With LAK on r2SCAN geometries, we obtain for an H atom (of a hydroxyl; nearest O at 0.969 and 2.57 Å; its O has Zn at 2.01 Å (which has 4 O), Zn at 2.09 Å (4 O), Zn at 2.18 Å (4 O)) at interstitial H (charge +1; as a hydroxyl; nearest metals Zn at 2.6 Å, Zn at 2.7 Å, Zn at 2.8 Å, Zn at 3.0 Å and Zn at 3.0 Å) in amorphous ternary oxide containing gallium and zinc in a mole ratio of 1 to 5 (remark: such values missed their lab check, which had only other elements; a learned potential made the glass; includes a lasting rearrangement of the glass) a ²H C_Q of 0.293 MHz and an asymmetry parameter of the nuclear quadrupole interaction of 0.02.
With r2SCAN+rVV10 on rescaled rev-vdW-DF2 geometries, we obtain for one P atom filling a single Ir vacancy 3.5 Å beneath the Si-terminated (011) facet of IrSi (axes b < a < c) (remark: the same calculation in rev-vdW-DF2 missed its lab check on pure metals; a whole plane shifted sideways, so it may depend on the slab's size) a substitution energy of P for Ir (P referenced to gas-phase PH3 minus 3/2 H2, Ir to solid Ir) of 1.95 eV.